First-principles data

GeSeS (P21/c) by r²SCAN+D4 -> shear modulus 10 GPa, Young's modulus 24 GPa
TaW2B4 (Immm) by r²SCAN+rVV10 -> shear modulus 224 GPa, Young's modulus 553 GPa
Zr8N7 (C2/m) by PBEsol -> shear modulus 138 GPa, Young's modulus 348 GPa
KCu4As2 (R-3m) by r2SCAN -> shear modulus 22 GPa, Young's modulus 59 GPa
Hf2SiAsTe2 (P-4m2) by r²SCAN+D4 -> shear modulus 33 GPa, Young's modulus 80 GPa
ZrRhSb (F-43m) by r2SCAN -> shear modulus 69 GPa, Young's modulus 180 GPa
Ni6AlGe (P4/mmm) by r2SCAN -> shear modulus 104 GPa, Young's modulus 268 GPa
Sr8Y3Cu8Nb4O29(BO3) (P1) by r²SCAN+U -> shear modulus 58 GPa, Young's modulus 151 GPa
TaMo3B2C2 (Amm2) by r2SCAN -> shear modulus 213 GPa, Young's modulus 526 GPa
KTaWO6 (Ima2) by r2SCAN -> shear modulus 54 GPa, Young's modulus 135 GPa
YPaO4 (I41/amd) by r2SCAN -> shear modulus 88 GPa, Young's modulus 232 GPa
Cs2Mo3O10 (C2/c) by r²SCAN+U -> shear modulus 8 GPa, Young's modulus 22 GPa
Ag(NO3)2 (silver(II) nitrate) (C2/c) by r²SCAN+rVV10 -> shear modulus 7 GPa, Young's modulus 19 GPa
Ruddlesden-Popper Sr3Mo2O7 (I4/mmm) by PBEsol -> shear modulus 70 GPa, Young's modulus 185 GPa
Hg2Tl7 (C2/m) by r²SCAN+rVV10 -> shear modulus 6 GPa, Young's modulus 16 GPa
HfZnAl (Imma) by r2SCAN -> shear modulus 93 GPa, Young's modulus 224 GPa